Calculated properties

Task: estimate the r2SCAN with semicore states result for a Zn atom (bonded to 4 O at 1.87 to 2.13 Å) in amorphous InGaZnO_x (In/Ga/Zn molar ratio 1/3/2) (pristine, quenched model 3) (remark: such values missed their lab check; a learned potential made the glass).
Answer: nuclear quadrupole coupling constant C_Q of ⁶⁷Zn 30.1 MHz

Task: estimate the DFT (r2SCAN) result for the Ga–vacancy pair in hcp elemental ruthenium (at the global minimum of its migration energy profile) (remark: a rival form or path lies close; the same calculation in PBEsol missed its lab check).
Answer: algebraically smallest eigenvalue of Pij, the elastic dipole tensor (positive if the crystal expands) -8.0 eV, intermediate principal elastic dipole component (sign convention: positive = expansive) -7.8 eV and largest principal value of the elastic dipole tensor (positive for lattice expansion) -3.9 eV

Q: What does HSE06-D3//r2SCAN+rVV10 give for atomic N adsorbed on α-quartz SiO2(0001) with 9.7 geminal silanols per nm² (coverage 0.70 per nm², reacted: NOH (with OH from the surface, on Si)) (remark: the same calculation in r2SCAN+rVV10 missed its lab check; other products may be lower)?
A: The reaction energy for chemisorption from the gas, with reaction at the surface (negative = exothermic) is -1.01 eV.

Task: estimate the HSE06 (relaxed in HSE06) result for interstitial H in amorphous In-Ga-Zn-O with an In:Ga:Zn atomic ratio of 1:1:2 (N = 162 atoms, sample 5) (remark: a learned potential made the glass; the activation energy is too high, to judge by measurements).
Answer: Em (long-range, from the deepest site), q = +1 1.28 eV

Q: What does PBEsol ΔSCF on r2SCAN+rVV10 geometries give for a surface Ru atom (bonded to 6 Al and 4 Ru, and to S of the adsorbate; 0.1 Å above the adsorbate-free surface's top heavy atom; one of 2 alike) beside intact adsorbed SO2 on clean (110)-oriented RuAl surface (coverage 1.00 × 10¹⁴ cm⁻²) (remark: its lab check passed, but had no case like this; its calibration, in a metal, may not carry over)?
A: The Ru 3d5/2 core-level binding energy (CLBE, Fermi-level reference, aligned to one measured peak) is 278.85 eV.

Task: estimate the HSE06 on r2SCAN+rVV10 geometries result for ZrO2 in the polar orthorhombic phase (space group Pca2_1, No. 29) with uncompensated V_O on 6.25% of O sites (mechanically free Zr32O60 cell, single-domain switching by way of Pbcm, oxygen traversing the cation layers) (remark: not checked against measurements).
Answer: energy barrier for polarization reversal 124.5 meV per formula unit

Task: estimate the rev-vdW-DF2 on r2SCAN+rVV10 geometries result for one Ir atom on an ideal, vacancy-free hexagonal bilayer SiO2 film (free-standing) (remark: the same calculation in r2SCAN+rVV10 missed its lab check).
Answer: Eb at the lowest-energy site, relative to the free atom (positive = bound) 1.59 eV

Task: estimate the transition-state theory on HSE06-D3(BJ)//r2SCAN+rVV10 result for the reaction SbH3(g) → SbH2* + H* (dissociative adsorption) at the two atoms of one dimer (bare Ge and bare Ge) on otherwise H-passivated Si(001)-2×1 surface (2.36 nm² surface cell) (remark: r2SCAN+rVV10 missed its lab check on barriers).
Answer: log10 of the rate coefficient in s⁻¹ for crossing the barrier out of the adsorbed state at 800 °C 9.4 and log10 of the rate coefficient in s⁻¹ for crossing the barrier out of the adsorbed state at 1000 °C 9.8

Task: estimate the HSE06 on r2SCAN geometries result for a Ga atom (bonded to 6 O; 3.93 Å from the defect) at interstitial H (charge -1; as a hydroxyl; nearest metals Ga at 2.5 Å, In at 2.6 Å, Ga at 2.6 Å, In at 2.8 Å and Ga at 2.9 Å) in amorphous In-Ga oxide (In:Ga = 1:2) (remark: such values missed their lab check; a learned potential made the glass; metals trap two of the electrons, and in HSE06 such forms are almost never as stable as charge +1; includes a lasting rearrangement of the glass).
Answer: ⁷¹Ga quadrupole coupling constant (C_Q) 9.3 MHz

Q: What does hybrid DFT (HSE06) give for the Cu interstitial in cubic ordered In0.75Al0.25As in P-43m (alloy with an ordered atomic arrangement) (remark: a lower state may be missing; this method missed its lab check)?
A: The highest stable defect charge state is 1 e and the lowest stable charge state is 0.00 e.

Task: estimate the r2SCAN+rVV10 result for HfCl4 on hydroxylated β-Ga2O3(010) (5.8 terminal and 5.8 bridging OH per nm²) (coverage 0.73 × 10¹⁴ cm⁻², molecular state) (remark: not checked against measurements).
Answer: Ead (negative values indicate attraction to the surface) -2.52 eV

Task: estimate the HSE06 (relaxed in HSE06) result for the F_O defect in a-In-Ga-Zn-O with a cation ratio of In:Ga:Zn = 1:2:1 (at an O site originally bonded to Ga at 1.83 Å, Zn at 1.91 Å, Ga at 1.97 Å, Fermi level at the conduction band minimum, against ½F2 and ½O2) (remark: a learned potential made the glass; not checked against measurements; one site in one model; may include the glass's own relaxation).
Answer: ΔEf (charge +1) -0.44 eV

Task: estimate the hybrid DFT (HSE06) result for the C interstitial complexed with the F interstitial in diamond cubic elemental silicon (ground-state configuration in each charge state).
Answer: lowest principal elastic dipole moment at charge -1 and EF = Ev (positive sign: defect expands the lattice) -0.8 eV, intermediate principal value of the elastic dipole tensor (positive = expansive) for charge state -1, Fermi level at the VBM 7.0 eV and elastic dipole tensor, max. principal value (q = -1, EF at VBM, > 0 for expansion) 19.0 eV

Q: What does r2SCAN with HSE06 band edges give for H on O's site in ZrO2 in Pca21 (on the 4a site with 3 Zr + 1 O neighbours at a mean 2.23 Å, with the pure elements as reservoirs) (remark: not checked against measurements)?
A: The ΔHf (EF = E_VBM + Eg/2) is 3.87 eV and the favored charge state for the Fermi level at the gap center is 1 e.

Task: estimate the r2SCAN+rVV10 result for the reaction OH(surface) + HF(g) → F(surface) + H2O(g) on La2O3 (0001) facet (hexagonal phase, hydroxylated with OH, rearranged) with F in place of OH at an areal density of 0.8 nm⁻² (1.20 nm² surface cell) (remark: not checked against measurements).
Answer: average ΔE of reaction over the coverage range from zero to the present coverage -0.93 eV

Q: What does ωB97M-V//ωB97X-D3(BJ) give for the gas-phase dissociation SiMe2(NEtMe)⁺ → SiMe2⁺ + NEtMe (remark: not checked against measurements)?
A: The energy change on dissociation at 0 K is 5.23 eV.

Task: estimate the hybrid DFT (HSE06) result for a C dangling bond (backed by three Si) near the interface of nitrided SiO2 on 4H-SiC(11-20) (4H-SiC side, 0.8 Å from interface no. 2) (remark: one site in one model; shallow levels aren't counted).
Answer: trap charge state in equilibrium with EF at Ev of 4H-SiC 0.00 e and q(EF = EC), 4H-SiC -1 e

Task: estimate the r2SCAN + SOC + Boltzmann transport with a constant mean free path result for Hf3Te2 in I4/mmm (r2SCAN structure) (remark: the same calculation in r2SCAN missed its lab check; without dispersion, so weakly bound layers or chains may lie too far apart; so anisotropic that a polycrystal's value can lie far from the mean).
Answer: ordinary Hall coefficient R0 at 295 K in a weak field parallel to a (negative for electron-like carriers) 4.34 ×10⁻¹⁰ m³/C, 295 K low-field ordinary Hall coefficient (B along c, electrons negative, holes positive) -4.39 ×10⁻¹⁰ m³/C and direction-averaged ordinary low-field Hall coefficient RH at 295 K (negative for electrons) 1.43 ×10⁻¹⁰ m³/C

Task: estimate the PBE0-D3(BJ)/SMD//B3LYP-D4 result for the aqueous cleavage of the B-N bond of B(OH)2-NHBH2 (a cluster model of boron nitride) by water (helped by H3PO4) (associative pathway, 3 additional explicit waters, etchant concentration 1 mol/L) (remark: this method missed its lab check; the change with temperature is unreliable).
Answer: log10 of the per-bond transition state theory rate in s⁻¹ at 80 °C in 1 M etchant 0.7 and log10 of the per-bond transition state theory rate in s⁻¹ at 160 °C in 1 M etchant 1.1

Q: What does HSE06 on r2SCAN geometries give for an In atom (neighbours O at 2.00, 2.12, 2.16 and 2.19 Å; nearest metal Ga at 2.83 Å; 1.94 Å from the defect) at an O vacancy (charge +1; the missing O was bonded to 3 In and 1 Ga; nearest metals Ga at 1.5 Å, In at 1.9 Å, In at 2.3 Å, In at 2.9 Å and Ga at 3.7 Å) in amorphous InGaZnO_x (In/Ga/Zn molar ratio 3/2/1) (remark: a learned potential made the glass; this form is never the stable one in HSE06)?
A: The s-like net spin within the atom's PAW radius is 0.032 electrons, the p component of the local spin magnetization in the PAW sphere is 0.045 electrons and the d-projected spin population within the atomic PAW sphere is 0.017 electrons.

Q: What does rev-vdW-DF2 give for the reaction SiF* → F* + Si* on Si-terminated MnP-type RhSi(011) (axes b < a < c)?
A: The breaking F-Si bond distance at the TS is 1.75 Å, the transition-state imaginary-mode wavenumber with immobile slab atoms, sign dropped is 101 cm⁻¹, the net adsorbate charge at the transition state from Bader analysis is 0.23 e and the ΔE_ZPE‡ for the forward reaction is -0.02 eV.

Q: What does BEEF-vdW on rev-vdW-DF2 geometries give for an ordered monolayer of the alcohol C10H5F17O (R-OH → RO* + H*, R = 1H,1H,2H,2H-perfluorodecyl, H* on a surface anion) on bare (0001)-oriented α-Al2O3 substrate (grafting density 3.41 molecules/nm², 2 per simulation cell) (remark: not checked against measurements)?
A: The average reaction energy per adsorbate (uncoated surface and gas as reference, negative = favourable) is -2.30 eV.

Q: What does DFT (r2SCAN) give for the negative Frank partial dislocation in cubic boron monophosphide in F-43m (partial with b = 1/3⟨111⟩ bounding a (111) stacking fault, ξ ∥ ⟨110⟩, lowest-energy core of those found, dipole supercell with cores 13 Å apart) (remark: not checked against measurements)?
A: The shortest B-P bond length at the P core is 1.89 Å, the largest B–P bond distance at the P core is 2.21 Å, the shortest P–P bond in the P dislocation core is 2.28 Å and the longest P–P bond length in the P dislocation core is 2.44 Å.

Task: estimate the HSE06-D3(BJ)//r2SCAN+rVV10 result for the reaction N-H* + Mo(NtBu)2(NMe2)2 → N-Mo(NtBu)2(NMe2)* + HNMe2 (Mo(NtBu)2(NMe2)2 = bis(tert-butylimido)bis(dimethylamido)molybdenum) at a full inhibitor layer of acetic acid (bound by AcOH + NH2* → C2H3O2* + NH3; 4.3 per nm²), less one molecule per cell, on amorphous Si3N4 surface with 4.3 NH2 nm⁻² and 4.3 NH nm⁻² (1.16 nm² supercell) (remark: not checked against measurements; an unconfirmed saddle; its edge-sharing tetrahedra may be unusually reactive; one patch of a glass that a learned potential made; the slab has a lower form).
Answer: transition-state energy relative to the separated reactants 0.62 eV, barrier height measured from the adsorbed state 1.65 eV and change in transition-state energy on inhibition, inhibited minus uninhibited, most favourable site on each surface 1.12 eV